Mg2P2Se6 [P-31m] by r2SCAN+rVV10 -> formation energy -0.73 eV/atom
tetragonal Ag2KAs [I4/mmm] by r²SCAN -> formation energy -0.26 eV/atom
orthorhombic BeZnTe2 [Pmc21] by r2SCAN+rVV10 -> formation energy -0.48 eV/atom
trigonal Bi2B3N3Te4 [P321] by r2SCAN+D4 -> formation energy -0.73 eV/atom
tetragonal ZnF3 [I4/mcm] by PBEsol -> formation energy -1.64 eV/atom
KGaSe2 [I4/mcm] by r2SCAN+rVV10 -> formation energy -1.11 eV/atom
tetragonal RhTc2Si2 [I4/mmm] by r²SCAN -> formation energy -0.49 eV/atom
cubic Pd2MgCa [Fm-3m] by PBEsol -> formation energy -0.59 eV/atom
LaN3 [C2/m] by PBE -> formation energy -0.52 eV/atom
KTi3O5N [Cmcm] by r2SCAN+rVV10 -> formation energy -2.93 eV/atom
cubic CeNF [F-43m] by r²SCAN -> formation energy -2.70 eV/atom
monoclinic HfMnAg2S4 [Pm] by r2SCAN+rVV10 -> formation energy -0.97 eV/atom